Simulation summary

| Crystal | Symmetry | System | Theory | Remark | net magnetic moment of the simulation cell (spin only) [μB] | Maximum local spin moment [μB] |
|---|---|---|---|---|---|---|
| Ga4Al3AsSb6 | P1, triclinic | Vac_Ga^0 center (site 4 of 4), 42-atom cell | LAK | doubtful: the moment doesn't fit the electron count, so bands are partly filled on this k-mesh | 1.222 | 0.123 |
| RbCuO | I4/mmm, tetragonal | Ra_Rb center, 1 in 12 | PBEsol | doubtful | 0.333 | 0.007 |
| cesium hexafluoroplatinate(IV) (Cs2PtF6) | P-3m1, trigonal | Sr_Cs center, 16.7% Sr | r²SCAN | - | 0.999 | 0.224 |
| CsSnSb | P6_3mc, hexagonal | Te_Sb center, 1 in 8 | r²SCAN | doubtful: the moment doesn't fit the electron count, so bands are partly filled on this k-mesh | 0.667 | 0.081 |
| Cs2MnSnTe4 | P-1, triclinic | Cu_Mn center, 1 in 4 | r²SCAN+rVV10 | - | 16 | 4.505 |
| ScCr2AlO6 | R3, rhombohedral | Li_i^0 center, 40-atom cell | r²SCAN | - | 23 | 2.561 |
| Rh2O3(II)-type alumina | - | Hg_Al center, 1 in 16 | r²SCAN | doubtful: the cell isn't fully relaxed | 1 | 0.230 |
| MgGa2SnN4 | Pm, monoclinic | Mg_Sn^0 center, 32-atom cell | DD-RSH-CAM | - | 2 | 0.826 |